1. hexagonal Zn4InGaO7 (P63/mmc), (10-10) slab, Zn2GaO4 termination above Zn4In2O6: DFT (r2SCAN) surface formation energy 1.11 J m-2
2. monoclinic Lu2WO6 (P2/c), F_O center, 4g (0.01, 0.14, 0.89): r2SCAN with HSE06 band edges (remark: further charges may be stable) ZPL energy for hole capture by the 0 charge state 3.55 eV, relaxation energy E_rel (hole capture, initial charge 0) 0.87 eV, mean phonon energy of the q → q + 1 hole-capture transition with q = 0 78 meV, lower limit on the Huang–Rhys factor for hole capture by a center of charge 0 11.2, ΔE_b (classical, nonradiative hole capture, q = 0) 2.06 eV, luminescence peak if a centre of charge 0 captures a hole radiatively 2.68 eV